{"compound": "cobalt arsenide sulfide", "space_group": "Pmn21, #31", "system": "(010) surface, 18.1 Å film", "method": "HSE06", "calculated band-gap energy [eV]": 0.00, "measured": "bulk CoAsS (cobaltite, Pca21): band gap = 0.5 eV"}
{"compound": "Ti2NbC", "space_group": "C2/m, #12", "method": "PET-OMat-S (machine-learned potential)", "bulk modulus B [GPa]": 140}
{"compound": "KRb3Al4As4O2", "space_group": "P1", "method": "mBEEF", "remark": "doubtful", "directional harmonic mean hole mass ⟨1/m_h*⟩⁻¹ [m_e]": 0.517}
{"compound": "ordered CdS0.2Te0.8", "space_group": "R3m, #160", "system": "(11-20) surface, 9.0 Å film", "method": "LDA", "calculated smallest valence-to-conduction band gap at the same k-point [eV]": 1.343}
{"compound": "CrRh2", "system": "(010) surface slab, about 14 Å thick ({10-10} on the underlying hexagonal axes)", "method": "HSEsol", "density of states within about 0.2 eV of the Fermi energy [states/eV per atom]": 0.857}
{"compound": "ScAu2AgGa2", "space_group": "P-3m1, #164", "system": "(11-20) surface, 6.7 Å film", "method": "SOGGA", "density of states within about 0.2 eV of the Fermi energy [states/eV per atom]": 0.549}
{"compound": "Al7P6As", "space_group": "R3m, #160", "system": "neutral vacancy on the phosphorus sublattice (site 5 of 6), 56-atom cell, from the pure elements", "method": "LAK", "remark": "doubtful: it includes the strain energy of another functional's geometry", "formation enthalpy [eV]": 4.79}
{"compound": "CoAg", "space_group": "P-3m1, #164", "system": "(10-10) surface, 9.3 Å film", "method": "r2SCAN", "electron work function [eV]": 4.61}